Computed values

Crystal & System & Functional & Remark & Result \\
\hline
the aqueous cleavage of the Ga-O bond of Ga(OH)2(H2O)-OGa(OH)2(H2O) (a cluster model of Ga2O3) by HF2⁻ with NH4⁺ & 3 further explicit waters, etchant at 1 mol/L, its parts already together, a path on which the metal first binds the new group & r2SCAN-D4/SMD//B3LYP-D4 & this method missed its lab check; the change with temperature is unreliable; the metal has fewer neighbors than in many solids, so may react far more easily than its film; the metal may hold too few waters; ωB97M-V's barriers on metals are below measured ones; forms with a further bridge, which can be much lower, were left out & base-10 logarithm of the per-bond Eyring rate in s⁻¹ at 80 °C and a pre-associated etchant concentration of 1 mol L⁻¹ 8.3 \\
the gas-phase dissociative electron attachment e⁻ + GeMe → Ge⁻ + CH3 & - & CCSD(T)//ωB97X-D3(BJ) & not checked against measurements & thermochemical threshold Eth(0 K) 1.28 eV \\